r2SCAN meta-GGA run on AuNiSn₄ (space group #14) finished: unscreened plasma energy of free electrons = 4.21 eV, least unscreened plasma energy over polarisations = 3.61 eV, lowest plasmon = 13.51 eV, plasmonic quality −ε1/ε2 at 633 nm = 0.44, sunlight absorbed by an opaque piece = 29 %, daylight through a 10 nm film = 14 %
r2SCAN meta-GGA run on La₂RuSi₃ (space group #69) finished: nearest neighbours (Ru–Si) = 2.38 Å, nearest neighbours (La–Ru) = 3.19 Å, nearest neighbours (La–Si) = 3.20 Å